Formula  Symmetry  Theory  Remark  Net moment [μB per atom]
CsLiIn2Br6  F-43m  r2SCAN  -  0.0
rhombohedral RbTlNi3S4  R3m  r2SCAN+rVV10  -  0.0
NaSi  P-43n  r2SCAN  -  0.0
hexagonal KGdF4  P-6  r2SCAN  the magnetic order is undecided  1.2